According to DFT-HSE06, indium replacing hafnium (In_{Hf}) in o-hafnium oxide in No. 29 (charge 0, spin 1/2, about C1 symmetry, nucleus: O with 1 In at 2.07 Å and 2 Hf at 2.08 to 2.14 Å, 2.91 Å from the atom with the most spin) (remark: a lower, rearranged state exists; the electron may be partly the host's own) has a ¹⁷O A_iso of -4.23 MHz, an axial component of the ¹⁷O hyperfine tensor, (A∥ − A_iso)/2 of -5.01 MHz, a ¹⁷O quadrupole coupling constant of -3.32 MHz, a η_EFG of 0.89, a N↑ − N↓ in the atom's Voronoi cell of 0.027 electrons and an atomic s spin population ρs (PAW sphere) of 0.001 electrons. According to HSE06 on r2SCAN geometries, an O atom (bonded to 3 In and 1 Ga; 2.96 Å from the defect) at an O vacancy holding one H (charge -1; as H on metal; the missing O was bonded to 1 In, 1 Ga and 1 Zn; nearest metals In at 1.7 Å, Ga at 1.8 Å, Ga at 2.7 Å, Ga at 3.1 Å and In at 3.7 Å) in In-Ga-Zn oxide (amorphous, 3:2:1 metal atomic ratio) (remark: such values missed their lab check; a learned potential made the glass; metals trap two of the electrons, and in HSE06 such forms are almost never as stable as charge +1; includes a lasting rearrangement of the glass) has a ¹⁷O quadrupole coupling constant (C_Q) of -2.42 MHz. According to rev-vdW-DF2, the band of the antisymmetric Ge-H stretch of GeH3 bonded to Ir (one mode per cell) at the reacting site after the step GeH4 → GeH3* + H* on bare (111)-oriented Ir (computational cell 1.0 nm² in area) (remark: the product may have lower forms) has an average bond length for the stretching mode of 1.546 Å. At the DFT-HSE06 level, a hydrogen interstitial defect neighboring substitutional arsenic (H_{i}–As_{C}) in C (carbon) in No. 227 (μ_tot(q = +2) = 0 μB, μ_tot(q = +1) = 1 μB) (remark: the pair isn't bound at some charges; such energies were too low in their lab check) shows a vertical emission energy for radiative capture of an electron by the defect in charge state +2 of 2.25 eV, a vertical absorption energy for exciting an electron from the defect at charge +1 to the conduction band of 5.09 eV, a vertical optical emission energy, defect to valence band, charge +1 before capture of 0.20 eV and an optical ionization energy (vertical) for hole detrapping from charge +2 of 3.05 eV. At the optB86b-vdW on r2SCAN geometries level, Ag migration by the vacancy mechanism in Nb4N3 in I4/mmm (on Nb's site, paired with a vacancy of Nb) (remark: not checked against measurements; activation energies built on it missed their lab check) shows an in-plane migration barrier, (001) plane of 3.50 eV, an upper bound on the barrier to 3D long-range migration, Em of 4.39 eV and a highest saddle-point energy for solute jumps, relative to the most stable solute–vacancy pair of 1.92 eV. At the r2SCAN+rVV10 level, the band of the N-H stretch of hydrogen-bonded NH bonded to two Si (one mode per cell) at the reacting site after the step N-H* + SiMe3(NMe2) → N-SiMe3* + HNMe2 on β-phase Si3N4 (10-10) surface with areal densities of 4.5 NH2/nm² and 4.5 NH/nm² (computational cell 1.3 nm² in area) (remark: the product may have lower forms) shows an average bond length for the stretching mode of 1.025 Å, a Cartesian force constant of the bonded pair projected onto the bond axis of 36.9 eV/Å² and a hydrogen-bonding distance r(H···N) of 2.12 Å. At the HSE06 on r2SCAN geometries level, substitutional Ta on the Si site at the C core of the basal 90° Shockley partial dislocation in SiC (silicon carbide) in No. 186 (4H polytype, Burgers vector 1/3⟨1-100⟩, line along ⟨11-20⟩, glide plane (0001), core structure: glide set, with the double-period reconstruction, one defect per 12.3 Å of line) (remark: the same calculation in r2SCAN missed its lab check in Si) shows a segregation energy to the dislocation with EF at VBM + 0.49 eV, sign chosen so that positive means attraction of 0.89 eV and a segregation energy to the dislocation with EF at VBM + 2.91 eV, sign chosen so that positive means attraction of 3.19 eV. According to rev-vdW-DF2//r2SCAN+rVV10, the reaction 1/2 Br2(g) → Br(surface) on Pd(111) slab, initially bare, with Br surface coverage of 3.8 atoms per square nanometre (periodic surface cell, 0.79 nm² in area) (remark: r2SCAN+rVV10 missed its lab check; its electronic state is in doubt; r2SCAN+rVV10's magnetism here may be an artefact) has a mean ΔE_rxn from zero up to this coverage of -1.84 eV and a coverage-averaged reaction energy, 1.3 nm⁻² → this coverage of -1.82 eV. At the ωB97M-V/SMD//B3LYP-D4 level, W–O bond cleavage in WO2(OH)-OWO2OH (WO3 cluster model) by acetic acid in aqueous solution (with 3 extra explicit water molecules and 1 M etchant, route where the new group first attaches to the metal) (remark: this method missed its lab check; includes the metal's uptake of water; the metal may hold too few waters; forms with a further bridge, which can be much lower, were left out) shows an electronic energy ΔE of the first TS (formation of the tungsten-oxygen bond) with the isolated reactants as zero of -104.6 kJ/mol, an Eel(INT1, bond intact, new non-water group on the metal) − Eel(separated reactants) of -128.3 kJ/mol, an electronic energy ΔE of the second TS (transfer of H) measured from the separated reactants of -100.9 kJ/mol, a relative electronic energy of intermediate 2 with the bond uncleaved and a new ligand other than water at the metal center (separated reactants = 0) of -106.3 kJ/mol and an electronic energy ΔE of the third TS (rupture of the W–O bond) measured from the isolated reactants of -77.1 kJ/mol. At the r2SCAN+rVV10 level, the band of the O-H stretch of hydrogen-bonded OH bonded to two Al (mixed with the O-H stretch of weakly hydrogen-bonded OH bonded to two Al; one mode per cell) at the reacting site after the step O-H* + SiH2Cl2 → O-SiH2Cl* + HCl on hydroxyl-covered (0001) face of alpha-Al2O3 with 15.3 bridged OH groups/nm² (computational cell 1.4 nm² in area) (remark: such values missed their lab check in r2SCAN+rVV10; the product may have lower forms; rough for a hydrogen-bonded group) shows a fundamental frequency in the Morse oscillator model of 3590 cm^-1. At the DFT-PBEsol level, Si_1 on Rh(110) shows a minimum adatom–Rh distance at the TS of the lowest-barrier hop of 2.23 Å, a vertical distance above the clean surface's outermost atom at the saddle of the minimum-barrier hop of 0.88 Å, a Bader charge at the saddle point of the lowest-barrier hop of 0.93 e and a magnitude of the adatom's Hirshfeld magnetic moment (spin only) at the easiest hop's transition state of 0.00 Bohr magnetons. According to HSE06-D3(BJ)//r2SCAN+rVV10, the ligand transfer F* + SOCl2 → Cl* + SOFCl, which hands Cl to a top Zr atom (originally bonded to 5 F and 3 O) on fluorinated m-ZrO2(-111) with 18.0 F/nm² (periodic surface cell, 1.33 nm² in area) (remark: not checked against measurements; other bonds change too; the ligand ends on another atom; the starting site has a lower form; the surface is metastable, as it has a lower form) has a net reaction energy including product desorption, relative to the separated reactants of 0.19 eV. At the DFT-r2SCAN level, H interstitial (H_i) near the interface, o-Hf0.5Zr0.5O2(100) on a-Al2O3 (1.4 Å into the orthorhombic Hf0.5Zr0.5O2 from interface 1, bonded to 1 O + 1 Zr at charge +1, bonded to 2 Hf + 1 Zr at charge -2, Fermi level at the VBM of orthorhombic Hf0.5Zr0.5O2, against H2 molecules) (remark: one site in one model; the H stays a proton, with its electrons on the stack's own atoms; not checked against measurements) shows an E_f (q = 0) of 2.37 eV. At the PBEsol on r2SCAN geometries level, indium replacing niobium (In_{Nb}) in NbC (niobium carbide) in No. 225 (remark: not checked against measurements; the ideal crystal is unstable in this method) shows a defect formation energy of dissolved In, chemical potentials fixed by bulk In and bulk Nb of 5.16 eV. According to B3LYP-D4/C-PCM with no outer waters, aqueous [TaO(C2H4NO2)(OH)4]²⁻ (distorted octahedral, singlet, ligand bound by 1 amine N; ligand, in any protonation state: glycinate) has a d(Ta–N_amine) of 2.502 Å, a r(Ta-oxo) of 1.798 Å, a d_min(Ta–OH) of 1.989 Å and a longest Ta–O(hydroxo) distance of 2.056 Å. At the PBE0-D4//rev-vdW-DF2 level, solid Nd(C2H12B2N)3(thf) (C2H12B2N has SMILES [BH3-][N+]([BH3-])(C)C) (molecular crystal, space group Pca21, 8 formula units per primitive cell, an ordered model of a disordered crystal) (remark: the same calculation in rev-vdW-DF2 missed its lab check on differences between like compounds) shows a ΔE_sub (static, no vibrations) of 116.2 kJ/mol, a heat of sublimation at 298 K (approximated as static energy − 2RT) of 111.2 kJ/mol and a van der Waals (D4) contribution to the static-lattice sublimation energy of 123.3 kJ/mol.